formula; case; method; remark; result
amorphous oxide of In and Ga in the atomic ratio 1:1; "In atom (neighbours O at 2.13, 2.19, 2.20 and 2.37 Å; nearest metal Ga at 3.13 Å; 2.01 Å from the defect) with the most spin in its sphere at an O vacancy (charge +1; the missing O was bonded to 2 In and 1 Ga; nearest metals In at 2.0 Å, Ga at 3.1 Å, In at 3.1 Å, Ga at 3.2 Å and Ga at 3.2 Å)"; LAK on r2SCAN geometries; "a learned potential made the glass; this form is never the stable one in HSE06"; "local s spin magnetization inside the PAW sphere 0.252 electrons; p-electron spin moment of the atom within its PAW sphere 0.099 electrons; d-orbital spin population in the atom's PAW sphere -0.008 electrons"
non-crystalline In–Ga–Zn oxide with [In]:[Ga]:[Zn] = 1:4:1; "Zn atom (neighbours O at 1.92, 1.96 and 1.98 Å; H at 1.70 Å; nearest metal Ga at 2.88 Å; 1.7 Å from the defect) at an O vacancy holding one H (charge 0; as H on metal; the missing O was bonded to 1 In, 1 Ga and 1 Zn; nearest metals Ga at 1.7 Å, In at 1.8 Å, Zn at 2.1 Å, Ga at 3.5 Å and Zn at 3.6 Å)"; HSE06 on r2SCAN geometries; "a learned potential made the glass; it may ionize in a larger cell; this form is never the stable one in HSE06"; "local s spin magnetization inside the PAW sphere 0.024 electrons; p-electron spin moment of the atom within its PAW sphere 0.030 electrons; d-orbital spin population in the atom's PAW sphere 0.008 electrons"
amorphous In-Ga oxide (In:Ga = 1:5); "In atom (neighbours O at 2.05, 2.06, 2.11, 2.19 and 2.27 Å; nearest metal Ga at 3.24 Å; 4.85 Å from the defect) at an O vacancy holding two H (charge +1; as H2; the missing O was bonded to 1 In and 2 Ga; nearest metals Ga at 1.9 Å, Ga at 2.2 Å, In at 2.4 Å, Ga at 3.3 Å and Ga at 3.6 Å)"; r²SCAN; "a learned potential made the glass; this form is never the stable one in HSE06"; "local s spin magnetization inside the PAW sphere 0.006 electrons; p-electron spin moment of the atom within its PAW sphere 0.002 electrons; d-orbital spin population in the atom's PAW sphere 0.000 electrons"
amorphous Ga2O3; "H atom (neighbours Ga at 1.64 Å (which has 3 O), Ga at 2.05 Å (3 O); nearest O at 2.56 and 2.73 Å) at an O vacancy holding one H (charge 0; as H on metal; the missing O was bonded to 3 Ga; nearest metals Ga at 1.8 Å, Ga at 2.2 Å, Ga at 2.2 Å, Ga at 3.0 Å and Ga at 3.2 Å)"; HSE06 on r2SCAN geometries; "a learned potential made the glass; this form is never the stable one in HSE06"; local s spin magnetization inside the PAW sphere -0.001 electrons
amorphous oxide of In and Ga in the atomic ratio 3:1; "In atom (neighbours O at 2.10, 2.11, 2.12, 2.15 and 2.22 Å; nearest metal In at 3.16 Å; 2.55 Å from the defect) at an O vacancy (charge +1; the missing O was bonded to 4 In; nearest metals In at 2.0 Å, In at 2.3 Å, In at 2.6 Å, In at 3.4 Å and In at 3.9 Å)"; r²SCAN; "a learned potential made the glass; it may ionize in a larger cell; this form is never the stable one in HSE06"; "local s spin magnetization inside the PAW sphere 0.008 electrons; p-electron spin moment of the atom within its PAW sphere 0.006 electrons; d-orbital spin population in the atom's PAW sphere 0.005 electrons"
amorphous InGaZnO4 quenched at 270 K/ps; "Zn atom (neighbours O at 1.90, 2.01 and 2.04 Å; H at 1.63 Å; nearest metal Zn at 2.68 Å; 1.63 Å from the defect) at an O vacancy holding one H (charge 0; as H on metal; the missing O was bonded to 1 In, 1 Ga and 2 Zn; nearest metals Zn at 1.7 Å, In at 2.1 Å, Ga at 2.3 Å, Zn at 2.4 Å and In at 3.4 Å)"; LAK on r2SCAN geometries; "a learned potential made the glass; it may ionize in a larger cell; this form is never the stable one in HSE06"; "local s spin magnetization inside the PAW sphere 0.021 electrons; p-electron spin moment of the atom within its PAW sphere 0.019 electrons; d-orbital spin population in the atom's PAW sphere 0.008 electrons"
non-crystalline In–Ga–Zn oxide with [In]:[Ga]:[Zn] = 2:3:1; "Ga atom (neighbours O at 1.78, 1.82 and 1.91 Å; nearest metal In at 3.09 Å; 1.77 Å from the defect) at an O vacancy (charge +1; the missing O was bonded to 2 In and 1 Ga; nearest metals In at 1.7 Å, Ga at 1.8 Å, In at 2.5 Å, Ga at 2.9 Å and Zn at 3.0 Å)"; LAK on r2SCAN geometries; "a learned potential made the glass; this form is never the stable one in HSE06"; "local s spin magnetization inside the PAW sphere 0.037 electrons; p-electron spin moment of the atom within its PAW sphere 0.068 electrons; d-orbital spin population in the atom's PAW sphere 0.014 electrons"
amorphous In-Ga-Zn oxide (In:Ga:Zn = 1:3:6); "H atom (neighbours Zn at 1.64 Å (which has 3 O), Zn at 1.68 Å (3 O); nearest O at 2.85 and 2.92 Å) at an O vacancy holding two H (charge +1; as two H on metals; the missing O was bonded to 4 Zn; nearest metals Zn at 1.8 Å, Zn at 2.1 Å, Zn at 2.5 Å, Zn at 2.8 Å and Ga at 3.4 Å)"; r²SCAN; "a learned potential made the glass; the structure isn't a minimum in HSE06; this form is never the stable one in HSE06"; local s spin magnetization inside the PAW sphere 0.001 electrons
amorphous oxide of Ga and Zn in the atomic ratio 1:5; "O atom (neighbours Ga at 1.91 Å (which has 3 O), Zn at 2.02 Å (4 O), Zn at 2.03 Å (4 O), Zn at 2.05 Å (4 O); 3.2 Å from the defect) at an O vacancy (charge +1; the missing O was bonded to 2 Ga and 1 Zn; nearest metals Ga at 1.6 Å, Zn at 1.8 Å, Ga at 2.1 Å, Zn at 3.4 Å and Zn at 3.4 Å)"; HSE06 on r2SCAN geometries; "a learned potential made the glass; this form is never the stable one in HSE06"; "local s spin magnetization inside the PAW sphere 0.005 electrons; p-electron spin moment of the atom within its PAW sphere 0.059 electrons"
amorphous In-Ga-Zn oxide (In:Ga:Zn = 1:1:2); "O atom (neighbours Ga at 1.80 Å (which has 4 O), In at 2.12 Å (4 O), Zn at 2.17 Å (4 O), Zn at 2.32 Å (4 O); 2.92 Å from the defect) at an O vacancy (charge +1; the missing O was bonded to 1 In and 2 Zn; nearest metals Zn at 2.0 Å, Zn at 2.3 Å, In at 2.3 Å, Ga at 3.3 Å and Ga at 3.5 Å)"; r²SCAN; "a learned potential made the glass; it may ionize in a larger cell; this form is never the stable one in HSE06"; "local s spin magnetization inside the PAW sphere 0.006 electrons; p-electron spin moment of the atom within its PAW sphere 0.043 electrons"
amorphous oxide of In and Zn in the atomic ratio 1:5; "O atom (neighbours Zn at 1.90 Å (which has 3 O), Zn at 2.04 Å (4 O), Zn at 2.07 Å (4 O), In at 2.25 Å (5 O); 2.16 Å from the defect) at an O vacancy (charge +1; the missing O was bonded to 4 Zn; nearest metals Zn at 1.9 Å, Zn at 1.9 Å, Zn at 2.0 Å, Zn at 2.1 Å and Zn at 3.5 Å)"; HSE06 on r2SCAN geometries; "a learned potential made the glass; it may ionize in a larger cell; this form is never the stable one in HSE06"; "local s spin magnetization inside the PAW sphere 0.006 electrons; p-electron spin moment of the atom within its PAW sphere 0.035 electrons"
amorphous oxide of Ga and Zn in the atomic ratio 1:2; "Zn atom (neighbours O at 1.89, 2.01, 2.07 and 2.14 Å; nearest metal Zn at 2.79 Å; 2.21 Å from the defect) at an O vacancy (charge +1; the missing O was bonded to 2 Ga and 1 Zn; nearest metals Ga at 1.7 Å, Ga at 1.7 Å, Zn at 2.2 Å, Zn at 2.7 Å and Zn at 3.6 Å)"; HSE06 on r2SCAN geometries; "a learned potential made the glass; this form is never the stable one in HSE06"; "local s spin magnetization inside the PAW sphere -0.001 electrons; p-electron spin moment of the atom within its PAW sphere 0.003 electrons; d-orbital spin population in the atom's PAW sphere 0.006 electrons"
non-crystalline In–Ga–Zn oxide with [In]:[Ga]:[Zn] = 2:1:1; "O atom (neighbours In at 2.09 Å (which has 5 O), Ga at 2.11 Å (5 O), In at 2.28 Å (5 O), In at 2.31 Å (6 O); 2.58 Å from the defect) at an O vacancy (charge +1; the missing O was bonded to 3 In and 1 Ga; nearest metals In at 1.9 Å, In at 2.0 Å, Ga at 2.4 Å, In at 2.8 Å and Zn at 3.3 Å)"; r²SCAN; "a learned potential made the glass; it may ionize in a larger cell; this form is never the stable one in HSE06"; "local s spin magnetization inside the PAW sphere 0.008 electrons; p-electron spin moment of the atom within its PAW sphere 0.044 electrons"
amorphous oxide of Ga and Zn in the atomic ratio 1:1; "O atom (neighbours Ga at 1.83 Å (which has 3 O), Zn at 1.94 Å (4 O), Zn at 1.98 Å (4 O); 2.82 Å from the defect) at an O vacancy holding one H (charge 0; as H on metal; the missing O was bonded to 2 Ga and 1 Zn; nearest metals Zn at 1.8 Å, Ga at 1.9 Å, Ga at 2.1 Å, Zn at 3.4 Å and Ga at 3.5 Å)"; r²SCAN; "a learned potential made the glass; this form is never the stable one in HSE06"; "local s spin magnetization inside the PAW sphere 0.004 electrons; p-electron spin moment of the atom within its PAW sphere 0.053 electrons"
amorphous oxide of Ga and Zn in the atomic ratio 5:1; "Ga atom (neighbours O at 1.81, 1.90 and 1.94 Å; nearest metal Ga at 3.06 Å; 1.97 Å from the defect) with the most spin in its sphere at an O vacancy (charge +1; the missing O was bonded to 3 Ga; nearest metals Ga at 1.6 Å, Ga at 2.0 Å, Ga at 2.1 Å, Zn at 3.1 Å and Ga at 3.1 Å)"; HSE06 on r2SCAN geometries; "a learned potential made the glass; this form is never the stable one in HSE06"; "local s spin magnetization inside the PAW sphere 0.170 electrons; p-electron spin moment of the atom within its PAW sphere 0.124 electrons; d-orbital spin population in the atom's PAW sphere 0.002 electrons"
amorphous Ga-Zn oxide (Ga:Zn = 2:1); "Zn atom (neighbours O at 1.93, 1.98, 2.04 and 2.09 Å; nearest metal Ga at 2.81 Å; 4.63 Å from the defect) at an O vacancy (charge +1; the missing O was bonded to 2 Ga and 1 Zn; nearest metals Ga at 1.9 Å, Zn at 2.3 Å, Ga at 2.4 Å, Ga at 2.9 Å and Ga at 3.3 Å)"; HSE06 on r2SCAN geometries; "a learned potential made the glass; this form is never the stable one in HSE06"; "local s spin magnetization inside the PAW sphere 0.002 electrons; p-electron spin moment of the atom within its PAW sphere 0.000 electrons; d-orbital spin population in the atom's PAW sphere 0.002 electrons"